Calculated properties

SevenNet-l3i5 (machine-learned potential) run on Rb2SiH5F [I4mm], neutral H-site vacancy (VH) (site 1 of 2), 36-atom cell, from the pure elements finished: ΔEf = 0.94 eV
hybrid DFT (HSE06) run on TiPtCuAl [F-43m], neutral antisite Al on the Pt sublattice (AlPt), 32-atom cell, from the pure elements (remark: doubtful: it includes the strain energy of another functional's geometry) finished: ΔEf = 3.02 eV
DFT (r2SCAN) run on Sc4HfNi5 [P4/mmm], neutral antisite Sc on the Hf sublattice (ScHf), 40-atom cell, from the pure elements finished: ΔEf = -0.13 eV
DFT (r2SCAN) run on Ba5Bi3O [Fmmm], neutral Bi-site vacancy (VBi) (site 3 of 3), 36-atom cell, from the pure elements finished: ΔEf = 1.95 eV